Fe₂CoPt(100) surface [I4̄m2], slab thickness = 3.6 Å; HISS (remark: doubtful); vacuum work function: 4.02 eV
Ta₂AgAl₃(101̄0) surface [P6₃/mmc], slab thickness = 4.5 Å; r²SCAN+SOC; vacuum work function: 4.41 eV